DFT results

Compound, System, Functional, Remark, Film-center-to-bulk ratio of out-of-plane polarization [%]
a shorted capacitor of polar (Pca21) Hf0.5Zr0.5O2 (001) between Ti-ended TiN(111) electrodes, "8 cation planes thick, ordered alloy, rock-salt TiN strained to fit the film, abrupt single-domain model, polarization counted from cubic fluorite, with W in place of all the outermost cations and 1 O added for each outermost cation at its top interface, polarized away from the top interface", r2SCAN+rVV10, not checked against measurements; the film became distorted at an interface, 68
a shorted capacitor of wurtzite Al0.67Sc0.33N (0001) between Ti-ended TiN(111) electrodes, "8 cation planes thick, ordered alloy with zigzag chains of the rarer cation, rock-salt TiN strained to fit the film, abrupt single-domain model, with 1/3 H added for each outermost cation at its top interface, polarized toward the top interface", r2SCAN+rVV10, not checked against measurements; the electrode is strained by up to 5.6%, 104
a shorted capacitor of wurtzite Al0.67Sc0.33N (0001) between Ru(0001) electrodes, "8 cation planes thick, ordered alloy with zigzag chains of the rarer cation, hcp Ru strained to fit the film, abrupt single-domain model, with 1/3 N added for each outermost cation at its top interface, polarized toward the top interface", r2SCAN+rVV10, not checked against measurements, 102